Computed values

* the reaction Ru(dmbd)(CO)3* → Ru(dmbd)(CO)2* + CO* on Ru(10-11), dmbd: 2,3-dimethylbutadiene: RPBE//rev-vdW-DF2 (remark: this method puts whole depositions too far uphill) reaction energy (each species adsorbed separately) -0.86 eV
* the reaction CH2CH* → CH2C* + H* on Ni/Si-terminated NiSi(010) (axes b < a < c): RPBE//rev-vdW-DF2 (remark: not checked against measurements) reaction energy (each species adsorbed separately) -0.06 eV
* HCO* → CH* + O* on the Si-terminated Mo3Si(110) surface: RPBE//rev-vdW-DF2 (remark: not checked against measurements) reaction energy (each species adsorbed separately) -0.76 eV
* the reaction SiClN(C(CH3)(NCH3))(CH3)* → Me-amd* + SiCl* on Ni-terminated δ-Ni2Si(100) (axes b < a < c), Me-amd: N,N'-dimethylacetamidinate: r2SCAN+rVV10//rev-vdW-DF2 (remark: not checked against measurements) reaction energy (each species adsorbed separately) 0.44 eV